formula  space group  case  method  remark  result  measured
monoclinic ordered Zr0.5Ti0.5SeTe  #6  isolated sheet, 1L nanosheet  PBE+D3(BJ)  doubtful  work function Φ 4.82 eV  -
β-Ga2O3(100) surface  -  6.1 Å slab  rSCAN  -  IP 7.52 eV  -
rock-salt TiN  Fm-3m  (110) surface, 17.8 Å film  DFT-PBEsol  -  calculated band-gap energy 0.00 eV  bulk TiN (rock-salt (B1), Fm-3m): band gap 0 eV (a metal, no gap)
cubic ordered Mg0.75Cd0.25O  #215  -  RPBE  -  ΔH_f -2.08 eV atom⁻¹  -